When the band of the C-C stretch of CH bonded to two C and Hf (mixed with the bend of CH bonded to two C and Hf; C-C stretch of CH3 bonded to C; the 3rd highest in wavenumber of 3 such; 2 modes per cell) at the reacting site after the step O-H* + Hf(MeCp)2Me(OMe) → O-Hf(MeCp)2(OMe)* + CH4 on (101)-oriented alpha-cristobalite SiO2 with 4.9 Q3 Si-OH surface sites per nm² (A_cell = 1.6 nm²) is calculated with rev-vdW-DF2 (remark: not checked against measurements; the product may have lower forms), the infrared intensity (per cell, field normal to the surface) is 0.1 km/mol.
When the band of the Si-Cl stretch of Cl bonded to Si (mixed with the motion of the slab's own bonds; one mode per cell) at the reacting site after the step Si-H* + HfCl4 → Si-Cl* + HfHCl3 on dimerized Si(100) slab (2×1 reconstruction, one terminal H per dimer atom) (A_cell = 1.2 nm²) is calculated with r²SCAN+rVV10 (remark: not checked against measurements; this method's intensities are noisy on Si and Ge, and weak ones by twofold or more; the product may have lower forms), the infrared intensity (per cell, field normal to the surface) is 26 km/mol.